ordered Sr0.5Ca0.5Te(110) surface [#123], 12.9 Å thin film; HSE06@PBE; valence band maximum below the vacuum level: 5.04 eV
Zn2AsBr [R3m], (11-20) surface, 4.0 Å film; HSE; valence band maximum below the vacuum level: 6.19 eV
Ge-I(311) surface, H-capped slab of thickness 7.0 Å; GGA-PBE; valence band maximum below the vacuum level: 4.95 eV
Ag3PS4 [Pmn21], (100) surface, 15.1 Å film; r²SCAN; valence band maximum below the vacuum level: 5.76 eV
Ga2Te3(010) surface [#9], 12.9 Å thin film; PBEsol+D3; valence band maximum below the vacuum level: 4.96 eV
RbAlO2 [Pna21], (100) surface, 8.5 Å film; r²SCAN; valence band maximum below the vacuum level: 3.28 eV
S4Se2W3 [#8], 2D slab, 1-layer slab; PBE+D3(BJ) (remark: doubtful); valence band maximum below the vacuum level: 5.20 eV
ordered HfS0.75Se1.25, 2D slab; DFT-LDA; valence band maximum below the vacuum level: 5.89 eV
LaCu2InO4 [C2/m], (010) surface, 3.6 Å film; GGA-PBE; valence band maximum below the vacuum level: 4.92 eV
anatase HfO2 [I41/amd], (110) surface, 4.2 Å film; AM05; valence band maximum below the vacuum level: 5.11 eV
AgCuS(010) surface [#63], 6.7 Å thin film; GGA-PBEsol; valence band maximum below the vacuum level: 4.94 eV
InGaS2 [R3m], sheet, 2 layers; r2SCAN+D3(BJ) (remark: doubtful); valence band maximum below the vacuum level: 5.92 eV
MoS2, sheet, under +1.2% of biaxial strain in its plane; GGA-PBEsol; valence band maximum below the vacuum level: 5.95 eV
Bi2SSeTe [#160], 2D slab, 1-layer slab; PBE+D3(BJ) (remark: doubtful); valence band maximum below the vacuum level: 5.39 eV
HfZrO4 [Pmmn], (100) surface, 5.4 Å film; HSE06@PBE; valence band maximum below the vacuum level: 6.07 eV
YNbO4 [P21], (100) surface, 10.2 Å film; GGA-PBE; valence band maximum below the vacuum level: 6.85 eV
ordered InSe0.5S0.5 [#164], 2D slab, thickness of 3 layers; HSE06@PBE (remark: doubtful); valence band maximum below the vacuum level: 6.24 eV
AlInPSb(11-20) surface [#160], 6.4 Å thin film; PBEsol+D3(BJ); valence band maximum below the vacuum level: 5.04 eV
PtTe2, P atom occupying a Te lattice site in a sheet, x_P = 4.17%; PW91; valence band maximum below the vacuum level: 4.63 eV
InAl2Sb3 [Imm2], (010) surface, 13.5 Å film; PBE+D3(BJ); valence band maximum below the vacuum level: 4.66 eV
ordered Ge0.5Si0.5O2(010) surface [#65], 6.1 Å thin film; HSE06@PBE; valence band maximum below the vacuum level: 9.34 eV
ordered Sn0.5Ge0.5(11-20) surface [#166], H-capped slab of thickness 6.4 Å; GGA-PBE; valence band maximum below the vacuum level: 4.59 eV
beta-TaNO [P21/c], (010) surface, 5.0 Å film; GGA-PBEsol; valence band maximum below the vacuum level: 3.25 eV
ScInAlN3 [P3m1], (11-20) surface, 9.4 Å film; rev-vdW-DF2; valence band maximum below the vacuum level: 4.45 eV